First-principles data

LaRhPtAl5 in Imm2 by DFT-r2SCAN => platinum electric field gradient (V_zz) 4.96 ×10²¹ V/m², η_Q(Pt) 0.12
Ho2Au2In in P4/mbm by DFT-r2SCAN => gold electric field gradient (V_zz) 19.2 ×10²¹ V/m², η_Q(Au) 0.70, magnitude of the Au quadrupole coupling constant 254 MHz, highest pure quadrupole resonance frequency of gold 137 MHz
YMg3Pt in P21/m by DFT-r2SCAN => platinum electric field gradient (V_zz) 22.6 ×10²¹ V/m², η_Q(Pt) 0.77
orthorhombic V2MoO8(010)/tetragonal barium titanate (110) interface by r2SCAN+rVV10 => interface dipole 1.46 eV
AuAs3 in Pmm2, 197Au Mössbauer spectrum by DFT-r2SCAN => Au Mössbauer ΔE_Q 0.75 mm/s, gold electric field gradient (V_zz) 7.10 ×10²¹ V/m², η_Q(Au) 0.04
SrN in C2/m by DFT-r2SCAN => one-dimensional rms displacement of Sr atoms at 298 K 0.091 Å, one-dimensional rms displacement of N atoms at 298 K 0.106 Å
Ti3VMn2 in P4/mmm by DFT-r2SCAN => total magnetic moment per atom 0.42 μ_B/atom
ordered Mg0.125Zn0.875O in Cm, H(i), in the growth that favours it most by r2SCAN with HSE06 band edges => E_form (E_F at midgap) 0.48 eV